Simulation summary

| Crystal | Space group | Theory | Remark | Result |
|---|---|---|---|---|
| C21H15NS | P-1 | r2SCAN+rVV10 | - | average partial charge on carbon by Bader partitioning 0.01 e; average partial charge on hydrogen by Bader partitioning 0.06 e; average partial charge on nitrogen by Bader partitioning -1.30 e; average partial charge on sulfur by Bader partitioning 0.25 e |
| RaLuSi4N7 | P63mc | DFT-r2SCAN | - | per-atom electron population of the occupied Lu(5d) states 1.4; occupied Lu 5d band centre relative to the VBM -3.15 eV; per-atom electron population of the occupied Lu(4f) states 14; occupied Lu 4f band centre relative to the VBM -2.55 eV; per-atom electron population of the occupied Si(3p) states 1.1; occupied Si 3p band centre relative to the VBM -4.85 eV |
| BaPr2Sc2O7 | P42/mnm | DFT-r2SCAN | - | average Bader volume of Ba 22.7 Å³; average Bader volume of Pr 17.5 Å³; average Bader volume of Sc 8.1 Å³; average Bader volume of O 14.2 Å³ |
| Dy3Rh3Ga8 | Immm | DFT-r2SCAN | metallic, and in good metals electrons carry most of the heat | Pugh's ratio B/G 1.92; compressional wave velocity 4.46 km/s; transverse wave speed cT 2.48 km/s; Debye-averaged speed of sound 2.76 km/s; Debye temperature 315 K; κph,min 0.77 W m⁻¹ K⁻¹ |
| La5Au2C2 | Pbam | DFT-r2SCAN | - | d ln M/d ln V 0.66; hydrostatic bulk modulus 49.3 GPa |
| Li2YBiTe4 | P2/m | r2SCAN shifted to the HSE06 gap with spin–orbit coupling | - | long-wavelength index of refraction 3.45; optical permittivity ε_opt 11.9; optical constant n at 589 nm 4.38; long-wavelength birefringence 0.205; optical anisotropy Δn (589 nm) 0.615; optical absorption edge at 1 μm⁻¹ (direct transitions only) 1.42 eV |
| Y2Zn2Ga | Cmmm | DFT-r2SCAN | - | average Bader volume of Y 17.0 Å³; average Bader volume of Zn 21.1 Å³; average Bader volume of Ga 28.7 Å³ |
| SrGaTeO6 | P-31c | DFT-r2SCAN | - | magnitude of the O quadrupole coupling constant 4.83 MHz; highest ν_NQR(O) 1.30 MHz |